At the RPBE//rev-vdW-DF2 level, the reaction Ni(dmap)2* → Ni(CH3N(CH3)CH2C(CH3)O)(dmap)* + H* on Al/Ni-terminated NiAl(110) precovered with 2.4 CH3 per nm² (1.64 nm² cell, dmap: 1-dimethylamino-2-propoxide) (remark: any barrier to entering the layer is left out) shows an energy of the transition state relative to the gas-phase reactant of 1.80 eV.

According to optB88-vdW//rev-vdW-DF2, MoO$_2$I$_2$* dissociation to MoO$_2$I* + I* on H/Mo(110) with 10.7 H atoms/nm² (supercell area of 1.12 nm²) (remark: the same calculation in rev-vdW-DF2 missed its lab check on clean surfaces' barriers) has an energy of the transition state relative to the gas-phase reactant of -4.39 eV and an energy of the transition state less that on the clean surface, both relative to the gas of 1.46 eV.

According to optB88-vdW//rev-vdW-DF2, the transfer of one hydrogen atom from HCOOH* to the surface, leaving HCOO*, on Ir(111) initially covered with 1.2 EtCp groups/nm² (supercell area of 1.61 nm²) (remark: the same calculation in rev-vdW-DF2 missed its lab check on clean surfaces' barriers; any barrier to entering the layer is left out) has an energy of the transition state relative to the gas-phase reactant of -0.52 eV.

According to RPBE//rev-vdW-DF2, the reaction chd* → cyclo[CH2CHCHCHCHCH]* + H* on Ru(0001) precovered with 1.3 dmpd per nm² (1.59 nm² cell, chd: 1,3-cyclohexadiene, dmpd: 2,4-dimethylpentadienyl) (remark: any barrier to entering the layer is left out) has an energy of the transition state relative to the gas-phase reactant of 0.00 eV.

According to RPBE//rev-vdW-DF2, the dissociation of adsorbed SiH$_3$N(CH$_3$)$_2$ into adsorbed SiH$_2$N(CH$_3$)$_2$ and H on the Br-covered, Si-terminated Mo$_3$Si(110) surface (7.4 Br nm⁻²) (supercell area of 1.35 nm²) (remark: getting through the layer probably has a higher barrier) has an energy of the transition state relative to the gas-phase reactant of 2.46 eV.

At the RPBE//rev-vdW-DF2 level, the reaction HI* → H* + I* on Rh(111) precovered with 1.9 acac per nm² (1.57 nm² cell, acac: acetylacetonate) (remark: any barrier to entering the layer is left out; the saddle is mainly another motion than the bond's breaking) shows an energy of the transition state relative to the gas-phase reactant of 0.22 eV.

At the optB88-vdW//rev-vdW-DF2 level, the reaction Ru(Me-amd)2(CO)2* → Ru(Me-amd)(CO)2* + Me-amd* on Al-terminated RuAl(100) precovered with 1.9 Me-amd per nm² (1.61 nm² cell, Me-amd: N,N'-dimethylacetamidinate) (remark: the same calculation in rev-vdW-DF2 missed its lab check on clean surfaces' barriers; any barrier to entering the layer is left out; DFT didn't follow the whole path) shows an energy of the transition state relative to the gas-phase reactant of -1.73 eV.

According to optB88-vdW//rev-vdW-DF2, the reaction Cu(P(CH3)3)(Cp)* → Cu(cyclo[CCHCHCHCH])(P(CH3)3)* + H* on Al-terminated θ-CuAl2(001) precovered with 3.3 (Cp) per nm² (supercell area of 1.83 nm²) (remark: the same calculation in rev-vdW-DF2 missed its lab check on clean surfaces' barriers; the surface itself rearranges; the layer rearranges into a higher form than its reference, and a lower one may exist; the search may have missed a lower arrangement of the layer; any barrier to entering the layer is left out) has an energy of the transition state relative to the gas-phase reactant of -0.05 eV.